Calculated properties

Q: What does r2SCAN-D4/SMD//B3LYP-D4 give for aqueous Si-O scission with F⁻ as the etching species (Si(OSiH3)(OH)2-OH cluster for SiO2) (3 additional explicit waters, etchant concentration 1 mol/L, associative mechanism, alternative to the lowest-energy path located) (remark: this method missed its lab check)?
A: The Gibbs free energy of activation ΔG‡ at 25 °C for the greatest climb from the reactants or any previously reached minimum is 74.1 kJ mol⁻¹.

Task: estimate the ωB97M-V/SMD//B3LYP-D4 result for Si–Ge bond breaking mediated by two HF in the SiGe model compound Si(GeH3)(OH)2-GeH3 in water (3 additional explicit water molecules, 1 M preassociated etchant, associative pathway) (remark: this method missed its lab check; ωB97M-V's barriers for Ge and SiGe are far above those from measured etch rates).
Answer: Gibbs free energy of activation ΔG‡ at 25 °C for the greatest climb from the reactants or any previously reached minimum 63.1 kJ mol⁻¹ and base-10 logarithm of the per-bond Eyring rate in s⁻¹ at 25 °C and a pre-associated etchant concentration of 1 mol L⁻¹ 1.7

Task: estimate the PBE0-D3(BJ)/SMD//B3LYP-D4 result for oxidative attack of aqueous HO2⁻ on the Ge–H bond of Ge(OH)3-H (3 extra explicit H2O, [etchant] = 1 M, multistep oxidation pathway) (remark: this method missed its lab check; ωB97M-V's barriers for Ge and SiGe are far above those from measured etch rates).
Answer: Gibbs free energy of activation ΔG‡ at 25 °C for the greatest climb from the reactants or any previously reached minimum 85.3 kJ mol⁻¹ and log10 of the reaction rate per bond in 1/s from the Eyring equation at 25 °C with 1 M etchant -2.2

Q: What does r2SCAN-D4/SMD//B3LYP-D4 give for the aqueous cleavage of the Si-N bond of SiH-NH at a corner of the cage Si4(NH)6, whose other corners bear H (a cluster model of silicon nitride) by water (3 further explicit waters, in pure water, a second alternative to the lowest path found, associative path) (remark: this method missed its lab check; ωB97M-V's Si-N barriers are far below those from measured etch rates)?
A: The Gibbs free energy of activation ΔG‡ at 25 °C for the greatest climb from the reactants or any previously reached minimum is 73.0 kJ mol⁻¹.

Task: estimate the ωB97M-V/C-PCM//B3LYP-D4 result for attack by H2O2, with retention of its O–O bond, that ruptures the Al–O bond of an Al(OH)2(H2O)-OAl(OH)2(H2O) cluster representing Al2O3 in aqueous medium (explicit solvation by 3 further H2O, 1 mol dm⁻³ etchant, mechanism in which the metal first coordinates the new ligand) (remark: this method missed its lab check; the metal has fewer neighbors than in many solids, so may react far more easily than its film; the metal may hold too few waters; ωB97M-V's barriers on metals are below measured ones; forms with a further bridge, which can be much lower, were left out).
Answer: Gibbs free energy of activation ΔG‡ at 25 °C for the greatest climb from the reactants or any previously reached minimum 69.3 kJ mol⁻¹ and log10 of the reaction rate per bond in 1/s from the Eyring equation at 25 °C with 1 M etchant 0.6

Q: What does DLPNO-CCSD(T)/CBS//B3LYP-D4 plus ωB97M-V/SMD solvation give for the oxidative attack of HO2⁻ on the Si–Si bond of the SiH2(OH)–SiF3 cluster model of Si in water (3 extra explicit H2O, [etchant] = 1 M, multistep oxidation pathway) (remark: this method missed its lab check)?
A: The Gibbs free energy of activation ΔG‡ at 25 °C for the greatest climb from the reactants or any previously reached minimum is 27.6 kJ mol⁻¹ and the log10 of the reaction rate per bond in 1/s from the Eyring equation at 25 °C with 1 M etchant is 8.0.

Task: estimate the LC-ωPBE-D3(BJ)/SMD//B3LYP-D4 result for Ge-H bond scission by HF in Ge(GeH3)(OH)2-H (a Ge model cluster) in water (associative attack at 1 molar etchant, with 3 more water molecules included explicitly) (remark: this method missed its lab check; ωB97M-V's barriers for Ge and SiGe are far above those from measured etch rates).
Answer: Gibbs free energy of activation ΔG‡ at 25 °C for the greatest climb from the reactants or any previously reached minimum 124.9 kJ mol⁻¹ and log10 of the reaction rate per bond in 1/s from the Eyring equation at 25 °C with 1 M etchant -9.1

Task: estimate the LC-ωPBE-D3(BJ)/SMD//B3LYP-D4 result for the aqueous cleavage of the Si-N bond of Si(NH2)3-NHBH2 (a cluster model of SiBN) by water (3 further explicit waters, in pure water, associative path) (remark: this method missed its lab check; probably overstates the barrier, as another protonated group would leave first; ωB97M-V's Si-N barriers are far below those from measured etch rates).
Answer: overall free-energy barrier ΔG‡ (25 °C, largest climb from the reactants or any earlier minimum, even an off-pathway one) 102.7 kJ mol⁻¹ and log10 of the pseudo-first-order Eyring rate constant per bond in s⁻¹ at 25 °C in pure water -5.2

Q: What does r2SCAN-D4/SMD//B3LYP-D4 give for the aqueous cleavage of the Si-N bond of Si(SiH3)(NH2)2-NHSiH3 (a cluster model of silicon-rich nitride) by water (helped by H3PO4) (associative attack at 1 molar etchant, with 3 more water molecules included explicitly) (remark: this method missed its lab check; probably overstates the barrier, as another protonated group would leave first; ωB97M-V's Si-N barriers are far below those from measured etch rates)?
A: The overall free-energy barrier ΔG‡ (25 °C, largest climb from the reactants or any earlier minimum, even an off-pathway one) is 46.4 kJ mol⁻¹ and the log10 of the reaction rate per bond in 1/s from the Eyring equation at 25 °C with 1 M etchant is 4.7.

Q: What does r2SCAN-D4/SMD//B3LYP-D4 give for the reaction of H3O⁺(aq) with the SiCN model cluster Si(OH)3-N(CH3)2 that hydrolyzes the Si–N bond (associative attack at 1 molar etchant, with 3 more water molecules included explicitly) (remark: this method missed its lab check; ωB97M-V's Si-N barriers are far below those from measured etch rates)?
A: The Gibbs free energy of activation ΔG‡ at 25 °C for the greatest climb from the reactants or any previously reached minimum is 25.5 kJ mol⁻¹ and the log10 of the reaction rate per bond in 1/s from the Eyring equation at 25 °C with 1 M etchant is 8.3.

Task: estimate the LC-ωPBE-D3(BJ)/SMD//B3LYP-D4 result for the aqueous oxidation of the Si-H bond of Si(NH2)3-H (a cluster model of hydrogen-rich nitride or polysilazane) by peracetic acid (3 extra explicit H2O, [etchant] = 1 M, multistep oxidation pathway) (remark: this method missed its lab check; probably overstates the barrier, as another protonated group would leave first).
Answer: Gibbs free energy of activation ΔG‡ at 25 °C for the greatest climb from the reactants or any previously reached minimum 69.3 kJ mol⁻¹ and log10 of the reaction rate per bond in 1/s from the Eyring equation at 25 °C with 1 M etchant 0.6

Q: What does LC-ωPBE-D3(BJ)/SMD//B3LYP-D4 give for Si nitride Si-N bond cleavage by H2PO4⁻ (Si(NHSiH3)2F-NHSiH3 cluster, aqueous phase) (associative attack at 1 molar etchant, with 3 more water molecules included explicitly) (remark: this method missed its lab check; ωB97M-V's Si-N barriers are far below those from measured etch rates)?
A: The Gibbs free energy of activation ΔG‡ at 25 °C for the greatest climb from the reactants or any previously reached minimum is 37.2 kJ mol⁻¹ and the log10 of the reaction rate per bond in 1/s from the Eyring equation at 25 °C with 1 M etchant is 6.3.